First-principles data

When a nanosheet of Sn3SSe5 (R3) (layer count 1) is calculated with RPBE+D3 (remark: doubtful), the ionization potential (IP) is 6.21 eV.
When a nanosheet of InS (C2/m) (layer count 1) is calculated with PBE+D3(BJ), the ionization potential (IP) is 5.78 eV.
When the (100) surface of MgCd4SSe4 (Imm2) (6.4 Å film) is calculated with PBEsol, the ionization potential (IP) is 5.59 eV.
When Zr_Ti in a sheet of TiSe2 (sublattice concentration 1/12) is calculated with r2SCAN, the ionization potential (IP) is 5.45 eV.